Simulation summary

Formula  Space group  Case  Method  Remark  Substitution energy [eV]
NiCu<sub>8</sub>  I4/mmm, no. 139  manganese substitutional on copper (next to 10 Cu and 2 Ni), 1 in 24  PBEsol  -  0.34
AgBC4N4  P-43m  Sb substituting for B, 1 in 4  HSE06  -  4.03
CdHg<sub>2</sub>ZnS<sub>4</sub>  P3m1, no. 156  antimony substitutional on cadmium, 1 in 4  vdW-DF3-opt2  doubtful: it includes the strain energy of another functional's geometry  2.32
In2SeS  P63mc  Ga substituting for In (site 1 of 4), 1 in 24  r2SCAN+D3(BJ)  -  -0.01
Y<sub>3</sub>AlO<sub>6</sub>  Cmc2<sub>1</sub>, no. 36  cadmium substitutional on aluminum, 1 in 4  MS-B86bl  doubtful: it includes the strain energy of another functional's geometry  7.12
PtIn<sub>2</sub>  Fm-3m, no. 225  tungsten substitutional on indium, 1 in 16  r2SCAN  -  2.61
HfPt<sub>2</sub>S<sub>2</sub>Se<sub>4</sub>  P3m1, no. 156  phosphorus substitutional on sulfur (next to 3 Hf), 1 in 8  PET-OMat-S+D3(BJ) (machine-learned potential)  -  2.08
CsNiF<sub>3</sub>  R3m, no. 160  cobalt substitutional on nickel (site 1 of 2), 1 in 6  HSE06  -  -0.06
Cu<sub>2</sub>CoCrO<sub>4</sub>  C2/m, no. 12  vanadium substitutional on chromium, 1 in 4  PBEsol  -  -0.57
famatinite-type Cu<sub>3</sub>AsSe<sub>4</sub>  -  iodine substitutional on selenium, 1 in 16  r2SCAN  -  0.34
chalcopyrite ZnGeAs2  I-42d  Be substituting for Zn, 1 in 8  BEEF-vdW  doubtful: it includes the strain energy of another functional's geometry  0.17
cubic SnO<sub>2</sub>  Pa-3, no. 205  nickel substitutional on tin, 1 in 16  N12  -  4.65
SrZrP2O8  P-1  S substituting for O (site 7 of 8), 1 in 32  SevenNet-0 (machine-learned potential)  -  3.58
Ga<sub>2</sub>S<sub>2</sub>Te  I4<sub>1</sub>md, no. 109  silver substitutional on gallium, 1 in 12  r2SCAN  -  2.61
Sc<sub>3</sub>RuCoGa<sub>4</sub>  P3, no. 143  aluminum substitutional on gallium (4-fold site), 1 in 12  HSE06  -  -0.01
Rb<sub>2</sub>N<sub>3</sub>I  P4/mbm, no. 127  germanium substitutional on nitrogen (5-fold site), 1 in 12  r2SCAN+D3(BJ)-ATM  -  2.61
Pt<sub>2</sub>Ge  P31m, no. 157  beryllium substitutional on germanium (site 1 of 2), 1 in 9  r2SCAN+SOC  doubtful: it includes the strain energy of another functional's geometry  -0.41
HfZrTa<sub>2</sub>Se<sub>8</sub>  Cm, no. 8  tungsten substitutional on tantalum (site 2 of 2), 1 in 4  r2SCAN+rVV10  -  1.76
PdNi<sub>2</sub>Si<sub>3</sub>  P4mm, no. 99  tin substitutional on silicon (site 1 of 6), 1 in 24  MS-B86bl  doubtful: it includes the strain energy of another functional's geometry  1.14
Pt<sub>5</sub>SSe<sub>4</sub>Te<sub>5</sub>  P3m1, no. 156  phosphorus substitutional on selenium (site 4 of 4), 1 in 12  HSE06+D3(BJ)  -  0.24
sulvanite-type Cu<sub>3</sub>VTe<sub>4</sub>  P-43m, no. 215  tungsten substitutional on vanadium, 1 in 4  WC  doubtful: it includes the strain energy of another functional's geometry  1.95
Mo<sub>4</sub>Cr<sub>3</sub>  Cmmm, no. 65  tungsten substitutional on molybdenum (14-fold site), 1 in 16  r2SCAN  -  0.02
RhPtGa<sub>4</sub>  P4/mmm, no. 123  zinc substitutional on gallium, 1 in 16  PBEsol  -  0.37
ZnIr2Te4  I41/amd  Ga substituting for Zn, 1 in 4  PET-OMat-S+D3(BJ) (machine-learned potential)  -  0.22
Ba<sub>3</sub>LaTa<sub>2</sub>O<sub>9</sub>  P-3m1, no. 164  titanium substitutional on tantalum, 1 in 6  r2SCAN+rVV10  -  -1.66
InB<sub>2</sub>P<sub>2</sub>As  P3m1, no. 156  antimony substitutional on arsenic, 1 in 4  HSE06  -  0.76
SrLaAgSe3  C2/m  Hf substituting for La, 1 in 6  SG4  doubtful: it includes the strain energy of another functional's geometry  2.19
VNiP  P-62m, no. 189  selenium substitutional on phosphorus (3-fold site), 1 in 9  PBEsol  -  1.94
Hg<sub>3</sub>Zn<sub>2</sub>Se<sub>5</sub>  Cm, no. 8  bismuth substitutional on mercury (site 2 of 3), 1 in 9  r2SCAN+D3(BJ)-ATM  doubtful  0.39
T′-La2CuO4  I4/mmm  Mo substituting for La, 1 in 10  r2SCAN  -  4.58
ZrSiO4  I41/amd  Ge substituting for Si, 1 in 6  PBEsol  -  3.79
LiFeO3  R-3  Mn substituting for Fe, 1 in 8  r2SCAN  doubtful: two programs disagree under PBEsol  -1.06